{"formula": "Mo2N", "sg": "P63/mmc", "xc": "r2SCAN", "N_4d(EF) of Mo in states/(eV·Mo atom)": 1.11, "N_2p(EF) of N in states/(eV·N atom)": 0.10}